alpha-quartz SiO2 (P3221), Cu on Si's site, charge -2, spin 1/2, about C2 symmetry, nucleus: Cu with 4 O at 1.87 to 1.93 Å, part of the defect and with the most spin by r2SCAN on HSE06 geometries (remark: transition-metal guests' couplings missed their lab check; much of the isotropic part may be the PAW potential's error; the orbital term is left out, and may be large) → isotropic ⁶³Cu hyperfine coupling a -191 MHz
free-standing 2H-WSe2 monolayer with Ir at the W site by r2SCAN+rVV10 (remark: not checked against measurements) → formation energy when neutral (from fcc Ir and bcc W) 3.27 eV
Ru (P63/mmc), off-center H_Ru by r2SCAN + defect scattering theory → residual resistivity in the dilute limit (averaged over directions) 7.07 μΩ cm per at.%, residual resistivity in the dilute limit (along a) 7.51 μΩ cm per at.%, residual resistivity in the dilute limit (along c) 6.19 μΩ cm per at.%
an isolated pair of neutral He and Mg atoms, lowest electronic state found, the interaction energy over the bare nuclei's repulsion by scalar-relativistic r2SCAN (remark: not checked against measurements) → screening function (3.25 Å apart) 0.000551
diamond cubic Si (Fd-3m), Cu on Si's site, charge -2, spin 1/2, about Cs symmetry, nucleus: Si with 4 Si at 2.36 to 2.37 Å, 2.37 Å from the atom with the most spin, mean of 2 alike by HSE06 → net spin on the atom (in its Voronoi cell) 0.029 electrons, net s spin on the atom (in its PAW sphere) 0.002 electrons, net p spin on the atom (in its PAW sphere) 0.005 electrons, net d spin on the atom (in its PAW sphere) 0.003 electrons
InGaZnO4 with an amorphous structure, In atom (bonded to 5 O; 3.89 Å from the defect) at an O vacancy holding one H (charge +1; as H on metal; the missing O was bonded to 1 In, 1 Ga and 1 Zn; nearest metals Zn at 1.9 Å, Ga at 2.0 Å, In at 2.2 Å, Ga at 2.6 Å and Ga at 2.9 Å) by r²SCAN (remark: not checked against measurements; a learned potential made the glass; without the cell's charged background, about 0.2 eV higher per unit of positive charge; with the core hole its sign may differ) → initial-state In 1s binding-energy shift (relative to its element's mean in the defect-free film) -0.23 eV, initial-state In 1s binding-energy shift (relative to the same atom without the defect) 0.00 eV
rutile TiO2 with 1 Zr for Ti in 8 formula units, (110) film at -2% biaxial strain, space group Imm2, the ideal rutile cell's axes a ≤ b by PBEsol (remark: not checked against measurements; for one orientation of the dopants) → lattice constant a 4.618 Å, lattice constant b 4.618 Å, lattice constant c 2.921 Å, volume per formula unit 31.14 Å³, largest deviation of a cell angle from 90° 1.1 degrees
nitrided SiO2 on Si(001), O atom (bonded to 2 Si at 1.63 to 1.65 Å with an angle of 122°; 5.6 Å into the amorphous SiO2 from the interface) in a stack by PBEsol ΔSCF on HSE06 geometries (remark: atoms' shifts narrowly missed their lab check; one small model of the interface) → core-level O 1s binding-energy shift (relative to the mean line inside the amorphous SiO2) -0.04 eV, initial-state part of the O 1s shift (relative to the mean line inside the amorphous SiO2) -0.03 eV, final-state (screening) part of the O 1s shift (relative to the mean line inside the amorphous SiO2) -0.01 eV